Calculated properties

[BEEF-vdW on rescaled rev-vdW-DF2 geometries] Ti_Si in CoSi(100) (Co/Si-terminated, site depth 3.0 Å) (remark: the same calculation in rev-vdW-DF2 missed its lab check on pure metals): segregation energy (from the like site 4.4 Å deep, negative if this site is favored) = -0.03 eV
[PBEsol on r2SCAN geometries] TiSi2 [#70], substitutional As on the Si site at a stacking fault on the (001) plane, 1/4[110] shift, indexed in the cell with c > a > b (remark: not checked against measurements): segregation energy (on the site nearest the fault plane, negative if bound) = -0.080 eV
[RPBE on rescaled r2SCAN geometries (VASP)] Al [Fm-3m], Ag on Al's site at the intrinsic stacking fault on (111) (remark: not checked against measurements): segregation energy (on the site nearest the fault plane, negative if bound) = 0.012 eV, segregation energy (on the lowest site near the fault, negative if bound) = -0.023 eV
[DFT-r2SCAN] Ru [#194], substitutional Mg solute on the Ru site at a coherent (10-11) twin boundary (remark: not checked against measurements): segregation energy (on the tighter site in the fault plane, negative if bound) = -0.163 eV, segregation energy (on the lowest site near the fault, negative if bound) = -0.193 eV
[HSE06 on r2SCAN geometries] AlAs [#216], Ga substituting for Al at the (110) antiphase boundary, laterally displaced from the ideal structure, net charge 0 e (e > 0) (remark: not checked against measurements): segregation energy (on the site nearest the fault plane, negative if bound) = -0.335 eV
[r2SCAN (VASP)] InP [F-43m], Ca on In's site at the coherent twin boundary on (111), a rotation twin, charge -1 (remark: not checked against measurements; uncertain by about 0.005 eV from the potential step across the fault): segregation energy (on the site nearest the fault plane, negative if bound, from the side of the polar fault on which the guest's energy is lower) = -0.034 eV
[PBEsol on r2SCAN geometries] InN [P63mc], Sb on N's site at the inversion domain boundary of the type IDB* on (10-10), charge 0 (remark: not checked against measurements): segregation energy (on the site nearest the fault plane, negative if bound) = 0.104 eV, segregation energy (on the lowest site near the fault, negative if bound) = -0.022 eV
[RPBE on r2SCAN geometries] Mo [Im-3m], Y on Mo's site at the coherent twin boundary on (112) (remark: not checked against measurements): segregation energy (on the site nearest the fault plane, negative if bound) = -0.181 eV, segregation energy (on the lowest site near the fault, negative if bound) = -0.181 eV
[HSE06 on r2SCAN geometries] AlN [#186], Li on an interstitial site at the deformation-type I2 stacking fault on (0001), in the q = +1 charge state (remark: not checked against measurements): segregation energy (on the lowest site in the fault, negative if bound, from the side of the polar fault on which the guest's energy is lower) = -0.232 eV
[PBEsol on rescaled r2SCAN geometries (VASP)] SiC [F-43m], Al on C's site at the intrinsic stacking fault on (111), charge -1 (remark: not checked against measurements; uncertain by about 0.01 eV from the potential step across the fault): segregation energy (on the site nearest the fault plane, negative if bound, from the side of the polar fault on which the guest's energy is lower) = 0.133 eV, segregation energy (on the lowest site near the fault, negative if bound, from the side of the polar fault on which the guest's energy is lower) = 0.018 eV
[RPBE on rescaled rev-vdW-DF2 geometries] Si in place of one Zr atom 4.3 Å below the Si-terminated ZrSi2(021) surface, axes c < a < b (remark: the same calculation in rev-vdW-DF2 missed its lab check on pure metals; reference state: metastable, as a structure with a displaced host atom lies lower): segregation energy (from the like site 4.6 Å deep, negative if this site is favored) = 0.01 eV
[DFT-r2SCAN] Ta [#229], Au substituting for Ta at the unstable stacking fault for 1/2[1-11] slip on (110) (remark: not checked against measurements): segregation energy (on the site nearest the fault plane, negative if bound) = 0.108 eV, segregation energy (on the lowest site near the fault, negative if bound) = 0.052 eV, change in the fault energy per 1% of sites (estimated for a dilute random solution) = 13.3 mJ/m²
[PBEsol on rescaled r2SCAN geometries (VASP)] Si [#227], Cu in an interstitial site at the intrinsic (111) stacking fault, in the q = +1 charge state (remark: not checked against measurements): segregation energy (on the lowest site in the fault, negative if bound) = 0.009 eV
[HSE06 on r2SCAN geometries] GaN [P63mc], Ca on Ga's site at the I2 stacking fault on (0001), charge -1 (remark: not checked against measurements): segregation energy (on the site nearest the fault plane, negative if bound, from the side of the polar fault on which the guest's energy is lower) = 0.228 eV, segregation energy (on the lowest site near the fault, negative if bound, from the side of the polar fault on which the guest's energy is lower) = 0.153 eV
[DFT-r2SCAN] W [Im-3m], Y on W's site at the coherent twin boundary on (112) (remark: not checked against measurements; the reference site may not be converged): segregation energy (on the site nearest the fault plane, negative if bound) = -0.267 eV, segregation energy (on the lowest site near the fault, negative if bound) = -0.335 eV
[DFT-r2SCAN] Ir [#225], La substituting for Ir at the unstable stacking fault for 1/6[11-2] slip on (111) (remark: not checked against measurements): segregation energy (on the site nearest the fault plane, negative if bound) = -0.801 eV, change in the fault energy per 1% of sites (estimated for a dilute random solution) = -47.6 mJ/m²
[PBEsol on r2SCAN geometries] IrAl [#221], Ir vacancy at an APB lying on the (110) plane, 1/2[1-11] shift, after a sideways translation away from the ideal geometry (remark: not checked against measurements; the reference site may not be converged): segregation energy (on the site nearest the fault plane, negative if bound) = 0.526 eV
[rev-vdW-DF2] In occupying a single Si vacancy 0.6 Å below the δ-Ni2Si(100) surface with Ni termination, shortest axis b, longest axis c, indium relaxes out of the lattice site (remark: this method missed its lab check on pure metals; run without spin, though it may be magnetic): segregation energy (from the like site 3.5 Å deep, negative if this site is favored) = -1.00 eV
[PBEsol on rescaled r2SCAN geometries (VASP)] Ge [#227], Ge-site Zr at the (111) ISF, in the q = 0 charge state (remark: not checked against measurements; a lower structure may be missing): segregation energy (on the site nearest the fault plane, negative if bound) = -0.469 eV, segregation energy (on the lowest site near the fault, negative if bound) = -0.479 eV
[RPBE on rescaled rev-vdW-DF2 geometries] θ-CuAl2(001) slab with one Hf atom substituted at the Cu site 1.0 Å below its Al-terminated surface (remark: the same calculation in rev-vdW-DF2 missed its lab check on pure metals; a whole plane shifted sideways, so it may depend on the slab's size; reference state: a host atom moved far off its site; reference state: metastable, as a structure with a displaced host atom lies lower): segregation energy (from the like site 3.5 Å deep, negative if this site is favored) = -0.76 eV
[PBEsol on r2SCAN geometries] TiN [#225], Ru substituting for Ti at the unstable stacking fault for 1/2[1-10] slip on (110) (remark: not checked against measurements; the reference site may not be converged): segregation energy (on the site nearest the fault plane, negative if bound) = -1.050 eV
[RPBE on r2SCAN geometries] RuAl [#221], substitutional Mn on the Al site at the [001](110) unstable stacking fault (remark: not checked against measurements; the reference site may not be converged; the straight path's top, though a path that relaxes sideways is lower): segregation energy (on the site nearest the fault plane, negative if bound) = 0.646 eV, segregation energy (on the lowest site near the fault, negative if bound) = -0.004 eV
[PBEsol on r2SCAN geometries] Zr [#194], Ir substituting for Zr at the I2 intrinsic stacking fault on (0001) (remark: not checked against measurements; the reference site may not be converged; a lower structure may be missing): segregation energy (on the site nearest the fault plane, negative if bound) = -0.094 eV, segregation energy (on the lowest site near the fault, negative if bound) = -0.298 eV
[PBEsol on r2SCAN geometries] ZnTe [#216], substitutional As solute on the Te site at a coherent (111) twin boundary, rotational twin, charge state -1 (remark: not checked against measurements): segregation energy (on the site nearest the fault plane, negative if bound, from the side of the polar fault on which the guest's energy is lower) = 0.024 eV, segregation energy (on the lowest site near the fault, negative if bound, from the side of the polar fault on which the guest's energy is lower) = 0.000 eV
[DFT-r2SCAN] ZnSe [#216], substitutional I solute on the Se site at a coherent (111) twin boundary, rotational twin, charge state +1 (remark: not checked against measurements): segregation energy (on the site nearest the fault plane, negative if bound, from the side of the polar fault on which the guest's energy is lower) = -0.013 eV
[PBEsol on r2SCAN geometries] GaSb [#216], Ga-site Sc at the (111) ISF, in the q = 0 charge state (remark: not checked against measurements): segregation energy (on the site nearest the fault plane, negative if bound) = -0.127 eV
[RPBE on r2SCAN geometries] Rh [#225], substitutional Se solute on the Rh site at a coherent (111) twin boundary (remark: not checked against measurements): segregation energy (on the site nearest the fault plane, negative if bound) = -0.094 eV
[HSE06 on r2SCAN geometries (VASP)] AlSb [#216], Sb vacancy at the (111) intrinsic stacking fault, in the q = +1 charge state (remark: not checked against measurements; the reference site may not be converged; a lower structure may be missing; uncertain by about 0.005 eV from the potential step across the fault): segregation energy (on the site nearest the fault plane, negative if bound, from the side of the polar fault on which the guest's energy is lower) = -0.086 eV, segregation energy (on the lowest site near the fault, negative if bound, from the side of the polar fault on which the guest's energy is lower) = -0.163 eV
[RPBE on rescaled rev-vdW-DF2 geometries] IrSi(011) slab with one C atom substituted at the Ir site 0.6 Å below its Si-terminated surface, shortest axis b, longest axis c, carbon relaxes out of the lattice site (remark: the same calculation in rev-vdW-DF2 missed its lab check on pure metals; reference state: a whole plane shifted sideways, so it may depend on the slab's size): segregation energy (from the like site 3.5 Å deep, negative if this site is favored) = -0.22 eV
[DFT-r2SCAN] Ag [Fm-3m], Hf on Ag's site at the top of the slip by 1/6[11-2] on (111) (remark: not checked against measurements): segregation energy (on the site nearest the fault plane, negative if bound) = 0.020 eV, segregation energy (on the lowest site near the fault, negative if bound) = 0.002 eV, change in the fault energy per 1% of sites (estimated for a dilute random solution) = 1.7 mJ/m²
[RPBE on r2SCAN geometries] Nb [Im-3m], Se on Nb's site at the top of the slip by 1/2[1-11] on (110) (remark: not checked against measurements): segregation energy (on the site nearest the fault plane, negative if bound) = -0.407 eV
[PBEsol on r2SCAN geometries] NiAl [#221], Si substituting for Al at the (112) antiphase boundary, rigid-body shift (1/2)[11-1] (remark: not checked against measurements): segregation energy (on the site nearest the fault plane, negative if bound) = -0.062 eV, segregation energy (on the lowest site near the fault, negative if bound) = -0.136 eV